Calculations on Li₂Ga₂Se₃Te (C2, No. 5) with r²SCAN yield an electron band mass of 0.28 m0.
With GGA-PBEsol, we obtain for Ga2Al5P4As3 (R3m) an electron band mass of 0.33 m0.
With SCAN+rVV10, we obtain for Ga3BP4 (Amm2) an electron band mass of 0.42 m0.
Calculations on Pb5S2SeTe2 (I4mm) (+2.4% biaxial strain in the (110) plane) with r²SCAN yield an electron band mass of 1.47 m0.
Calculations on Mg₃LuSc₂N₃O₃ (C2/m, No. 12) with GGA-PBEsol yield an electron band mass of 0.19 m0.
Calculations on Mg8TiSi3O16 (Pm) with r²SCAN (remark: doubtful) yield an electron band mass of 8.17 m0.
With optB86b-vdW, we obtain for CSe₂ (P4₂/mnm, No. 136) (at 3 GPa) an electron band mass of 0.66 m0.
With GGA-PBEsol, we obtain for SrTaNO₂ (Pmc2₁, No. 26) (-2% uniaxial strain along [010]) an electron band mass of 0.54 m0.
Calculations on C₁₄H₁₄Cl₂N₂O₄Pt (C2/c, No. 15) (at 4.5 GPa) with r2SCAN+D3(BJ) yield an electron band mass of 3.20 m0.
Calculations on In₃AlGaP₂As₃ (Pm, No. 6) (-2.4% uniaxial strain along [001]) with GGA-PBEsol yield an electron band mass of 0.05 m0.
Calculations on Mg₂CdCl₆ (C2/m, No. 12) with r2SCAN+rVV10 yield an electron band mass of 0.53 m0.
With HSE06+D3, we obtain for O1-NiO₂ (+0.8% uniaxial strain along [1-100]) (remark: doubtful) an electron band mass of 0.85 m0.
Calculations on RaPbCl6 (R-3) (on the lattice of RaSnCl6) with HSE yield an electron band mass of 0.64 m0.
With GGA-PBEsol, we obtain for Pb₄SrTe₅ (R3̄m, No. 166) (-1.6% biaxial strain in the (0001) plane) an electron band mass of 0.15 m0.
Calculations on C6H6BIO2 (P-1) with PBEsol+D3 yield an electron band mass of 1.83 m0.
Calculations on Ga₅Al₃As₈ (R3m, No. 160) (-0.5% uniaxial strain along [11-20]) with r²SCAN yield an electron band mass of 0.08 m0.